Q: What does r²SCAN give for Cd$_2$SbBr (I$\bar{4}$2d)?
A: The shear modulus is 7 GPa and the Young's modulus E is 19 GPa.